Relaxed structures from a DFT study of a neutral Al atom on Si's site in H-covered Si(001)-2×1, strained by −3.0% in its plane

They can include metastable forms, forms that only their symmetry keeps from distorting, and reference structures, such as a clean host or a free molecule. Many lattices were held, and may come from another functional. Learned potentials proposed many of the starting structures, and made any amorphous part.

A slab (1 Al, 48 H and 223 Si atoms, net moment 1 μB), relaxed in r2SCAN+rVV10 with the first 64 atoms held:
272
Lattice="14.9135 0 0 0 14.9135 0 0 0 32.5" pbc="T T F"
H 1.111 1.864 6
H 2.618 1.864 6
H 4.839 1.864 6
H 6.346 1.864 6
H 8.568 1.864 6
H 10.074 1.864 6
H 12.296 1.864 6
H 13.803 1.864 6
H 1.111 5.593 6
H 2.618 5.593 6
H 4.839 5.593 6
H 6.346 5.593 6
H 8.568 5.593 6
H 10.074 5.593 6
H 12.296 5.593 6
H 13.803 5.593 6
H 1.111 9.321 6
H 2.618 9.321 6
H 4.839 9.321 6
H 6.346 9.321 6
H 8.568 9.321 6
H 10.074 9.321 6
H 12.296 9.321 6
H 13.803 9.321 6
H 1.111 13.049 6
H 2.618 13.049 6
H 4.839 13.049 6
H 6.346 13.049 6
H 8.568 13.049 6
H 10.074 13.049 6
H 12.296 13.049 6
H 13.803 13.049 6
Si 0 1.864 6.993
Si 3.728 1.864 6.993
Si 7.457 1.864 6.993
Si 11.185 1.864 6.993
Si 0 5.593 6.993
Si 3.728 5.593 6.993
Si 7.457 5.593 6.993
Si 11.185 5.593 6.993
Si 0 9.321 6.993
Si 3.728 9.321 6.993
Si 7.457 9.321 6.993
Si 11.185 9.321 6.993
Si 0 13.049 6.993
Si 3.728 13.049 6.993
Si 7.457 13.049 6.993
Si 11.185 13.049 6.993
Si 0 0 8.38
Si 3.728 0 8.38
Si 7.457 0 8.38
Si 11.185 0 8.38
Si 0 3.728 8.38
Si 3.728 3.728 8.38
Si 7.457 3.728 8.38
Si 11.185 3.728 8.38
Si 0 7.457 8.38
Si 3.728 7.457 8.38
Si 7.457 7.457 8.38
Si 11.185 7.457 8.38
Si 0 11.185 8.38
Si 3.728 11.185 8.38
Si 7.457 11.185 8.38
Si 11.185 11.185 8.38
Si 1.865 0.001 9.761
Si 5.592 0 9.769
Si 9.322 0.001 9.762
Si 13.048 0 9.769
Si 1.864 3.729 9.762
Si 5.592 3.729 9.769
Si 9.321 3.728 9.762
Si 13.049 3.728 9.769
Si 1.865 7.458 9.762
Si 5.592 7.457 9.769
Si 9.322 7.457 9.762
Si 13.048 7.457 9.769
Si 1.864 11.184 9.761
Si 5.592 11.185 9.769
Si 9.321 11.185 9.762
Si 13.049 11.185 9.77
Si 1.864 1.864 11.145
Si 9.321 1.864 11.147
Si 1.864 5.593 11.144
Si 9.321 5.593 11.147
Si 1.864 9.321 11.145
Si 9.321 9.321 11.146
Si 1.865 13.05 11.141
Si 9.321 13.05 11.146
Si 5.59 1.864 11.158
Si 13.049 1.864 11.159
Si 5.59 5.594 11.159
Si 13.049 5.593 11.158
Si 5.59 9.322 11.159
Si 13.05 9.321 11.159
Si 5.59 13.05 11.159
Si 13.05 13.05 11.16
Si 0.007 1.862 12.539
Si 3.719 1.865 12.54
Si 7.462 1.865 12.538
Si 11.178 1.865 12.539
Si 0.008 5.593 12.537
Si 3.719 5.594 12.539
Si 7.462 5.594 12.538
Si 11.178 5.593 12.539
Si 0.007 9.32 12.539
Si 3.719 9.322 12.54
Si 7.463 9.321 12.538
Si 11.178 9.321 12.539
Si 0.01 13.049 12.537
Si 3.717 13.051 12.538
Si 7.463 13.05 12.537
Si 11.177 13.051 12.539
Si 3.709 0 13.927
Si 7.465 0 13.927
Si 11.174 0.001 13.929
Si 0.013 3.728 13.924
Si 3.71 3.73 13.925
Si 7.463 3.729 13.926
Si 11.172 3.729 13.928
Si 0.013 7.456 13.926
Si 3.71 7.457 13.927
Si 7.465 7.458 13.928
Si 11.174 7.457 13.928
Si 0.015 11.185 13.925
Si 3.71 11.188 13.925
Si 7.465 11.186 13.927
Si 11.172 11.186 13.928
Si 0.015 14.911 13.926
Si 1.862 0.004 15.344
Si 9.319 0.001 15.336
Si 1.861 3.73 15.34
Si 5.586 3.73 15.288
Si 9.317 3.731 15.333
Si 13.051 3.727 15.287
Si 1.862 7.456 15.343
Si 5.586 7.459 15.289
Si 9.319 7.456 15.334
Si 13.052 7.456 15.289
Si 1.862 11.183 15.343
Si 5.586 11.19 15.286
Si 9.318 11.186 15.336
Si 13.051 11.189 15.286
Si 5.586 14.911 15.288
Si 13.053 14.908 15.288
Si 1.863 1.87 16.742
Si 5.582 1.863 16.663
Si 9.319 1.868 16.738
Si 13.057 1.86 16.663
Si 1.862 5.592 16.739
Si 5.584 5.594 16.668
Si 9.319 5.593 16.738
Si 13.054 5.591 16.667
Si 1.863 9.319 16.742
Si 5.582 9.326 16.663
Si 9.32 9.319 16.738
Si 13.056 9.324 16.663
Si 13.05 13.048 16.674
Si 1.863 13.05 16.736
Si 5.588 13.05 16.673
Si 9.319 13.05 16.739
Si 3.761 1.871 18.097
Si 7.412 1.867 18.077
Si 11.227 1.862 18.075
Si 14.878 1.871 18.097
Si 3.758 5.594 18.096
Si 7.415 5.596 18.082
Si 11.223 5.591 18.082
Si 14.879 5.592 18.096
Si 3.76 9.317 18.097
Si 7.412 9.327 18.075
Si 11.226 9.323 18.077
Si 14.878 9.317 18.096
Si 11.216 13.049 18.091
Si 14.881 13.049 18.094
Si 3.757 13.051 18.095
Si 7.422 13.053 18.09
Si 3.774 0.004 19.48
Si 7.405 0.01 19.482
Si 11.234 0.006 19.483
Si 14.866 0.003 19.479
Si 3.783 3.734 19.49
Si 7.398 3.73 19.476
Si 11.243 3.723 19.475
Si 14.857 3.733 19.491
Si 3.781 7.454 19.49
Si 7.397 7.465 19.475
Si 11.243 7.459 19.475
Si 14.857 7.454 19.489
Si 3.775 11.185 19.48
Si 7.406 11.183 19.482
Si 11.236 11.18 19.483
Si 14.867 11.184 19.48
Si 9.321 3.723 20.721
Si 9.32 7.467 20.72
Si 1.862 0.003 20.779
Si 9.319 0.011 20.769
Si 1.863 3.728 20.774
Si 1.862 7.458 20.775
Si 1.864 11.184 20.779
Si 9.321 11.179 20.769
Si 5.589 0.008 20.958
Si 13.052 0.005 20.958
Si 5.598 3.746 20.975
Si 13.043 3.744 20.976
Si 5.597 7.445 20.975
Si 13.043 7.444 20.975
Si 5.59 11.184 20.957
Si 13.053 11.182 20.958
Si 1.863 1.867 22.136
Si 9.32 1.891 22.135
Si 1.863 5.593 22.125
Si 1.862 9.319 22.136
Si 9.319 9.299 22.135
Si 1.863 13.05 22.132
Si 9.32 13.051 22.132
Al 9.321 5.595 22.262
Si 5.595 1.872 22.377
Si 13.047 1.869 22.378
Si 5.599 5.595 22.426
Si 13.041 5.594 22.426
Si 5.594 9.32 22.376
Si 13.046 9.318 22.378
Si 5.59 13.052 22.369
Si 13.052 13.051 22.37
Si 0.093 1.868 23.649
Si 3.635 1.868 23.647
Si 7.555 1.888 23.648
Si 11.086 1.885 23.647
Si 0.11 5.594 23.637
Si 3.617 5.595 23.636
Si 0.092 9.318 23.65
Si 3.634 9.319 23.647
Si 7.553 9.307 23.646
Si 11.085 9.305 23.646
Si 0.095 13.051 23.647
Si 3.633 13.051 23.644
Si 7.549 13.053 23.64
Si 11.092 13.052 23.638
Si 7.475 5.599 23.802
Si 11.166 5.595 23.803
Si 0.669 0.002 24.911
Si 3.061 0.002 24.908
Si 8.125 0.01 24.894
Si 10.516 0.007 24.894
Si 0.67 3.733 24.911
Si 3.059 3.733 24.91
Si 0.669 7.454 24.913
Si 3.058 7.455 24.911
Si 0.669 11.185 24.909
Si 3.061 11.185 24.907
Si 8.125 11.184 24.895
Si 10.516 11.183 24.894
Si 8.117 3.715 24.984
Si 10.525 3.711 24.983
Si 8.116 7.482 24.983
Si 10.523 7.479 24.983
H 7.545 0.004 26.268
H 11.097 0.003 26.268
H 0.084 3.736 26.283
H 3.648 3.736 26.28
H 0.082 7.451 26.284
H 3.648 7.452 26.281
H 0.09 11.189 26.284
H 3.642 11.189 26.281
H 7.545 11.186 26.269
H 11.098 11.186 26.267
H 0.089 14.912 26.285
H 3.643 14.911 26.282
H 7.573 3.56 26.366
H 11.068 3.555 26.366
H 7.572 7.637 26.365
H 11.067 7.634 26.365

A slab (1 Al, 48 H and 223 Si atoms, net moment 1 μB), relaxed in r2SCAN+rVV10 with the first 64 atoms held:
272
Lattice="14.9135 0 0 0 14.9135 0 0 0 32.5" pbc="T T F"
H 1.111 1.864 6
H 2.618 1.864 6
H 4.839 1.864 6
H 6.346 1.864 6
H 8.568 1.864 6
H 10.074 1.864 6
H 12.296 1.864 6
H 13.803 1.864 6
H 1.111 5.593 6
H 2.618 5.593 6
H 4.839 5.593 6
H 6.346 5.593 6
H 8.568 5.593 6
H 10.074 5.593 6
H 12.296 5.593 6
H 13.803 5.593 6
H 1.111 9.321 6
H 2.618 9.321 6
H 4.839 9.321 6
H 6.346 9.321 6
H 8.568 9.321 6
H 10.074 9.321 6
H 12.296 9.321 6
H 13.803 9.321 6
H 1.111 13.049 6
H 2.618 13.049 6
H 4.839 13.049 6
H 6.346 13.049 6
H 8.568 13.049 6
H 10.074 13.049 6
H 12.296 13.049 6
H 13.803 13.049 6
Si 0 1.864 6.993
Si 3.728 1.864 6.993
Si 7.457 1.864 6.993
Si 11.185 1.864 6.993
Si 0 5.593 6.993
Si 3.728 5.593 6.993
Si 7.457 5.593 6.993
Si 11.185 5.593 6.993
Si 0 9.321 6.993
Si 3.728 9.321 6.993
Si 7.457 9.321 6.993
Si 11.185 9.321 6.993
Si 0 13.049 6.993
Si 3.728 13.049 6.993
Si 7.457 13.049 6.993
Si 11.185 13.049 6.993
Si 0 0 8.38
Si 3.728 0 8.38
Si 7.457 0 8.38
Si 11.185 0 8.38
Si 0 3.728 8.38
Si 3.728 3.728 8.38
Si 7.457 3.728 8.38
Si 11.185 3.728 8.38
Si 0 7.457 8.38
Si 3.728 7.457 8.38
Si 7.457 7.457 8.38
Si 11.185 7.457 8.38
Si 0 11.185 8.38
Si 3.728 11.185 8.38
Si 7.457 11.185 8.38
Si 11.185 11.185 8.38
Si 1.865 0 9.763
Si 5.592 0 9.768
Si 9.321 -0.001 9.762
Si 13.048 0 9.764
Si 1.864 3.728 9.763
Si 5.592 3.727 9.769
Si 9.321 3.727 9.763
Si 13.049 3.727 9.769
Si 1.865 7.457 9.763
Si 5.592 7.456 9.769
Si 9.322 7.456 9.763
Si 13.048 7.457 9.768
Si 1.864 11.186 9.763
Si 5.592 11.185 9.769
Si 9.321 11.185 9.763
Si 13.049 11.186 9.769
Si 1.865 1.863 11.148
Si 9.321 1.862 11.148
Si 1.864 5.592 11.146
Si 9.321 5.591 11.147
Si 1.864 9.322 11.147
Si 9.321 9.32 11.147
Si 9.321 13.049 11.148
Si 1.864 13.05 11.148
Si 5.592 1.862 11.159
Si 13.049 1.859 11.155
Si 5.591 5.592 11.159
Si 13.048 5.592 11.156
Si 5.591 9.321 11.159
Si 13.048 9.321 11.156
Si 5.591 13.051 11.159
Si 13.048 13.054 11.155
Si 0.004 1.859 12.537
Si 3.723 1.862 12.542
Si 7.463 1.861 12.54
Si 11.181 1.857 12.537
Si 0.005 5.592 12.538
Si 3.721 5.592 12.54
Si 7.463 5.591 12.538
Si 11.179 5.591 12.539
Si 0.005 9.321 12.538
Si 3.721 9.321 12.54
Si 7.462 9.319 12.538
Si 11.179 9.32 12.539
Si 7.462 13.05 12.54
Si 0.003 13.055 12.536
Si 3.722 13.051 12.542
Si 11.18 13.053 12.538
Si 0.012 0 13.933
Si 3.717 0 13.935
Si 0.005 3.724 13.921
Si 3.716 3.727 13.929
Si 7.466 3.726 13.927
Si 11.179 3.721 13.919
Si 0.008 7.456 13.925
Si 3.714 7.456 13.928
Si 7.466 7.455 13.927
Si 11.175 7.455 13.926
Si 0.002 11.19 13.919
Si 3.715 11.186 13.928
Si 7.465 11.184 13.927
Si 11.176 11.188 13.921
Si 7.466 14.912 13.934
Si 11.171 14.912 13.933
Si 1.865 0.001 15.346
Si 5.592 -0.001 15.302
Si 13.048 -0.001 15.298
Si 1.856 3.722 15.327
Si 5.592 3.73 15.295
Si 9.328 3.716 15.323
Si 13.048 3.728 15.294
Si 1.859 7.457 15.334
Si 5.59 7.455 15.292
Si 9.322 7.453 15.333
Si 13.048 7.455 15.295
Si 1.853 11.195 15.324
Si 5.59 11.181 15.295
Si 9.324 11.188 15.326
Si 13.046 11.183 15.294
Si 9.317 14.909 15.346
Si 1.867 1.869 16.74
Si 5.592 1.867 16.683
Si 9.316 1.865 16.739
Si 13.048 1.864 16.675
Si 1.856 5.583 16.719
Si 5.593 5.593 16.681
Si 9.333 5.575 16.714
Si 13.049 5.591 16.676
Si 1.848 9.335 16.715
Si 5.588 9.317 16.68
Si 9.324 9.327 16.719
Si 13.044 9.319 16.676
Si 1.867 13.046 16.739
Si 5.591 13.043 16.683
Si 9.315 13.041 16.74
Si 13.047 13.046 16.675
Si 3.761 1.874 18.105
Si 7.422 1.867 18.104
Si 11.213 1.864 18.093
Si 14.882 1.868 18.093
Si 3.742 5.599 18.075
Si 7.45 5.587 18.07
Si 11.214 5.593 18.093
Si 14.883 5.596 18.093
Si 3.732 9.32 18.069
Si 7.439 9.31 18.075
Si 11.209 9.312 18.093
Si 14.879 9.317 18.092
Si 3.761 13.042 18.104
Si 7.421 13.035 18.104
Si 11.212 13.042 18.093
Si 14.882 13.045 18.092
Si 7.443 7.444 19.448
Si 3.736 7.464 19.449
Si 3.775 0.001 19.491
Si 14.871 0 19.474
Si 3.776 3.749 19.491
Si 7.409 3.741 19.492
Si 11.229 3.728 19.481
Si 14.869 3.733 19.481
Si 11.231 7.452 19.491
Si 14.863 7.457 19.489
Si 3.773 11.167 19.491
Si 7.406 11.16 19.491
Si 11.226 11.177 19.481
Si 14.867 11.181 19.48
Si 7.408 14.908 19.49
Si 11.225 14.91 19.475
Si 1.861 0 20.784
Si 1.864 3.737 20.786
Si 9.322 3.73 20.787
Si 9.322 7.449 20.778
Si 1.858 7.459 20.778
Si 1.861 11.177 20.786
Si 9.318 11.171 20.786
Si 9.321 14.908 20.785
Si 13.048 14.911 20.94
Si 13.049 3.728 20.952
Si 5.593 3.759 20.971
Al 5.59 7.454 20.967
Si 13.048 7.454 20.951
Si 5.59 11.15 20.971
Si 13.047 11.181 20.951
Si 5.592 14.911 20.968
Si 1.862 1.868 22.136
Si 9.323 1.862 22.139
Si 1.874 5.599 22.149
Si 9.307 9.309 22.149
Si 1.859 13.045 22.137
Si 9.319 13.039 22.137
Si 9.313 5.59 22.152
Si 1.868 9.318 22.152
Si 5.594 1.876 22.394
Si 13.049 1.856 22.36
Si 13.049 5.592 22.368
Si 13.047 9.316 22.368
Si 5.59 13.032 22.393
Si 13.046 13.052 22.358
Si 5.599 5.554 22.505
Si 5.583 9.354 22.505
Si 0.086 1.859 23.64
Si 11.101 1.855 23.642
Si 0.089 5.591 23.647
Si 11.098 5.589 23.649
Si 11.093 9.317 23.644
Si 11.097 13.049 23.639
Si 0.082 13.054 23.64
Si 3.624 1.876 23.656
Si 7.562 1.87 23.66
Si 3.615 5.577 23.704
Si 7.574 5.565 23.71
Si 0.084 9.321 23.65
Si 3.608 9.342 23.71
Si 7.567 9.33 23.704
Si 3.621 13.037 23.656
Si 7.558 13.032 23.658
Si 0.662 -0.001 24.911
Si 3.054 0 24.909
Si 0.624 3.72 24.92
Si 10.566 3.716 24.922
Si 0.639 7.456 24.925
Si 10.542 7.454 24.922
Si 0.616 11.193 24.922
Si 10.559 11.188 24.919
Si 8.13 14.907 24.913
Si 10.522 14.908 24.909
Si 3.009 3.711 24.955
Si 8.182 3.703 24.962
Si 3.03 7.456 24.954
Si 8.152 7.451 24.953
Si 3 11.205 24.961
Si 8.174 11.196 24.956
H 0.08 0 26.284
H 3.633 -0.001 26.284
H 0.013 3.713 26.281
H 3.583 3.686 26.332
H 7.609 3.678 26.339
H 11.18 3.709 26.282
H 0.038 7.453 26.29
H 3.591 7.455 26.336
H 7.593 7.453 26.336
H 11.144 7.457 26.287
H 0.004 11.202 26.282
H 3.575 11.232 26.337
H 7.602 11.221 26.333
H 11.171 11.195 26.279
H 7.553 14.908 26.288
H 11.105 14.906 26.282

A slab (1 Al, 48 H and 223 Si atoms, net moment 1 μB), relaxed in r2SCAN+rVV10 with the first 64 atoms held:
272
Lattice="14.9135 0 0 0 14.9135 0 0 0 32.5" pbc="T T F"
H 1.111 1.864 6
H 2.618 1.864 6
H 4.839 1.864 6
H 6.346 1.864 6
H 8.568 1.864 6
H 10.074 1.864 6
H 12.296 1.864 6
H 13.803 1.864 6
H 1.111 5.593 6
H 2.618 5.593 6
H 4.839 5.593 6
H 6.346 5.593 6
H 8.568 5.593 6
H 10.074 5.593 6
H 12.296 5.593 6
H 13.803 5.593 6
H 1.111 9.321 6
H 2.618 9.321 6
H 4.839 9.321 6
H 6.346 9.321 6
H 8.568 9.321 6
H 10.074 9.321 6
H 12.296 9.321 6
H 13.803 9.321 6
H 1.111 13.049 6
H 2.618 13.049 6
H 4.839 13.049 6
H 6.346 13.049 6
H 8.568 13.049 6
H 10.074 13.049 6
H 12.296 13.049 6
H 13.803 13.049 6
Si 0 1.864 6.993
Si 3.728 1.864 6.993
Si 7.457 1.864 6.993
Si 11.185 1.864 6.993
Si 0 5.593 6.993
Si 3.728 5.593 6.993
Si 7.457 5.593 6.993
Si 11.185 5.593 6.993
Si 0 9.321 6.993
Si 3.728 9.321 6.993
Si 7.457 9.321 6.993
Si 11.185 9.321 6.993
Si 0 13.049 6.993
Si 3.728 13.049 6.993
Si 7.457 13.049 6.993
Si 11.185 13.049 6.993
Si 0 0 8.38
Si 3.728 0 8.38
Si 7.457 0 8.38
Si 11.185 0 8.38
Si 0 3.728 8.38
Si 3.728 3.728 8.38
Si 7.457 3.728 8.38
Si 11.185 3.728 8.38
Si 0 7.457 8.38
Si 3.728 7.457 8.38
Si 7.457 7.457 8.38
Si 11.185 7.457 8.38
Si 0 11.185 8.38
Si 3.728 11.185 8.38
Si 7.457 11.185 8.38
Si 11.185 11.185 8.38
Si 1.865 0 9.758
Si 5.592 0.001 9.769
Si 9.322 0 9.762
Si 13.048 -0.001 9.769
Si 1.864 3.728 9.762
Si 5.592 3.729 9.77
Si 9.321 3.728 9.763
Si 13.049 3.727 9.77
Si 1.865 7.457 9.761
Si 5.592 7.457 9.769
Si 9.322 7.457 9.763
Si 13.048 7.456 9.769
Si 1.864 11.186 9.762
Si 5.592 11.186 9.77
Si 9.321 11.185 9.763
Si 13.049 11.185 9.77
Si 1.865 1.86 11.142
Si 9.322 1.863 11.147
Si 1.865 5.592 11.144
Si 9.322 5.592 11.148
Si 1.863 9.321 11.144
Si 9.321 9.321 11.147
Si 1.863 13.053 11.142
Si 9.321 13.05 11.147
Si 5.592 1.864 11.16
Si 13.05 1.862 11.16
Si 5.591 5.593 11.159
Si 13.05 5.591 11.159
Si 5.59 9.322 11.159
Si 13.048 9.32 11.159
Si 13.048 13.049 11.16
Si 5.591 13.051 11.16
Si 0.011 1.857 12.536
Si 3.719 1.861 12.538
Si 7.465 1.863 12.54
Si 11.178 1.863 12.541
Si 0.009 5.591 12.538
Si 3.719 5.593 12.54
Si 7.463 5.594 12.539
Si 11.179 5.592 12.54
Si 0.007 9.318 12.538
Si 3.718 9.322 12.539
Si 7.462 9.321 12.539
Si 11.177 9.32 12.54
Si 11.177 13.049 12.542
Si 0.009 13.051 12.537
Si 3.717 13.055 12.537
Si 7.463 13.051 12.54
Si 3.716 0.001 13.932
Si 7.467 0 13.933
Si 11.174 -0.001 13.933
Si 0.02 3.721 13.918
Si 3.71 3.725 13.922
Si 7.468 3.729 13.928
Si 11.173 3.727 13.929
Si 0.012 7.454 13.927
Si 3.712 7.458 13.927
Si 7.465 7.458 13.929
Si 11.174 7.456 13.93
Si 0.015 11.186 13.921
Si 3.705 11.192 13.919
Si 7.465 11.186 13.928
Si 11.17 11.184 13.93
Si 0.011 14.911 13.931
Si 1.863 -0.001 15.344
Si 5.592 0.003 15.299
Si 9.32 -0.001 15.343
Si 1.864 3.73 15.341
Si 5.585 3.726 15.282
Si 9.321 3.734 15.339
Si 13.061 3.716 15.278
Si 1.862 7.457 15.342
Si 5.586 7.46 15.291
Si 9.319 7.457 15.337
Si 13.051 7.453 15.292
Si 1.86 11.183 15.341
Si 5.579 11.197 15.278
Si 9.317 11.18 15.34
Si 13.054 11.187 15.283
Si 13.049 14.91 15.299
Si 1.864 1.866 16.739
Si 5.592 1.871 16.676
Si 9.321 1.869 16.741
Si 13.051 1.864 16.675
Si 1.866 5.594 16.741
Si 5.585 5.587 16.659
Si 9.323 5.596 16.745
Si 13.064 5.574 16.654
Si 1.858 9.319 16.741
Si 5.573 9.338 16.654
Si 9.315 9.317 16.745
Si 13.052 9.327 16.661
Si 1.861 13.047 16.739
Si 5.589 13.049 16.675
Si 9.319 13.044 16.742
Si 13.047 13.042 16.676
Si 3.76 1.868 18.096
Si 7.426 1.878 18.097
Si 11.218 1.865 18.095
Si 14.881 1.865 18.097
Si 3.764 5.598 18.097
Si 7.409 5.604 18.077
Si 11.243 5.585 18.07
Si 14.881 5.594 18.096
Si 3.757 9.319 18.096
Si 7.395 9.324 18.069
Si 11.227 9.308 18.08
Si 14.873 9.315 18.097
Si 3.757 13.048 18.097
Si 7.422 13.046 18.095
Si 11.214 13.034 18.098
Si 14.879 13.044 18.097
Si 7.354 7.471 19.45
Si 3.774 0.001 19.482
Si 7.406 0.005 19.481
Si 3.779 3.733 19.484
Si 11.238 3.735 19.487
Si 14.868 3.73 19.485
Si 7.413 3.75 19.489
Si 11.288 7.439 19.452
Si 3.772 7.459 19.494
Si 14.868 7.454 19.494
Si 3.773 11.183 19.484
Si 7.404 11.175 19.486
Si 11.227 11.162 19.49
Si 14.862 11.179 19.484
Si 11.235 14.908 19.482
Si 14.866 14.911 19.481
Si 1.863 0 20.781
Si 9.32 0 20.769
Si 1.867 3.729 20.781
Si 9.326 3.751 20.781
Si 1.863 7.456 20.779
Al 9.32 7.456 20.764
Si 1.861 11.183 20.781
Si 9.314 11.162 20.782
Si 5.591 0.003 20.96
Si 5.595 3.737 20.962
Si 13.053 3.731 20.964
Si 5.585 7.463 20.965
Si 13.057 7.452 20.966
Si 5.589 11.183 20.963
Si 13.046 11.176 20.963
Si 13.051 14.911 20.96
Si 1.865 1.865 22.137
Si 9.323 1.87 22.135
Si 1.867 5.594 22.137
Si 1.859 9.319 22.137
Si 1.861 13.048 22.137
Si 9.316 13.044 22.135
Si 9.336 5.555 22.235
Si 9.305 9.357 22.236
Si 5.594 1.87 22.375
Si 13.053 1.864 22.377
Si 5.604 5.597 22.388
Si 13.045 5.59 22.393
Si 5.595 9.324 22.393
Si 13.035 9.316 22.39
Si 5.589 13.05 22.376
Si 13.048 13.044 22.376
Si 3.636 1.865 23.648
Si 7.554 1.874 23.645
Si 11.092 1.868 23.646
Si 3.638 5.595 23.648
Si 3.628 9.323 23.649
Si 3.63 13.049 23.649
Si 7.549 13.046 23.648
Si 11.086 13.04 23.644
Si 0.097 1.864 23.651
Si 0.099 5.591 23.65
Si 7.544 5.575 23.704
Si 11.112 5.566 23.718
Si 0.089 9.319 23.651
Si 7.528 9.348 23.718
Si 11.096 9.339 23.705
Si 0.092 13.048 23.651
Si 0.669 -0.001 24.916
Si 3.061 0.001 24.912
Si 8.125 0.004 24.902
Si 0.673 3.728 24.915
Si 3.064 3.73 24.913
Si 0.668 7.456 24.916
Si 3.06 7.457 24.914
Si 8.12 7.458 24.946
Si 10.518 7.455 24.946
Si 0.665 11.183 24.914
Si 3.056 11.185 24.915
Si 10.517 14.911 24.899
Si 8.124 3.708 24.963
Si 10.523 3.699 24.969
Si 8.117 11.215 24.969
Si 10.516 11.207 24.963
H 0.089 0.001 26.29
H 3.643 -0.001 26.286
H 7.544 0.004 26.276
H 7.544 3.634 26.336
H 11.096 3.619 26.345
H 0.092 3.725 26.289
H 3.648 3.726 26.285
H 7.56 7.45 26.329
H 0.087 7.454 26.29
H 3.644 7.46 26.287
H 11.079 7.462 26.329
H 0.084 11.187 26.288
H 3.639 11.189 26.287
H 7.545 11.294 26.346
H 11.097 11.281 26.337
H 11.099 14.911 26.273
